Computed values

With r2SCAN, we obtain for orthorhombic BeMg$_2$ZnSeTe$_3$ in Amm2, orthorhombic a formation enthalpy of -0.83 eV atom⁻¹. With HSE06, we obtain for trigonal AgCaYF$_6$ in P3, trigonal a formation enthalpy of -3.53 eV atom⁻¹. With TM, we obtain for orthorhombic ZrTa$_2$Pd$_3$Zn$_6$ in Imm2, orthorhombic (remark: doubtful: it includes the strain energy of another functional's geometry) a formation enthalpy of -0.24 eV atom⁻¹. With PET-OMAD-S (machine-learned potential), we obtain for orthorhombic LiGaSTe in I2$_1$2$_1$2$_1$, orthorhombic a formation enthalpy of -0.78 eV atom⁻¹. With MS2, we obtain for hexagonal CsAlSi in P$\bar{6}$m2, hexagonal a formation enthalpy of -0.05 eV atom⁻¹. Calculations on orthorhombic AlB$_3$P$_2$Sb$_2$ in Cmm2, orthorhombic with r2SCAN-L yield a formation enthalpy of 0.14 eV atom⁻¹. With LDA, we obtain for monoclinic Cu$_2$ZnSiO$_4$ in C2/m, monoclinic (remark: doubtful: it includes the strain energy of another functional's geometry) a formation enthalpy of -1.76 eV atom⁻¹. With SG4, we obtain for tetragonal InAl$_2$P$_2$As in I$\bar{4}$m2, tetragonal a formation enthalpy of -0.33 eV atom⁻¹.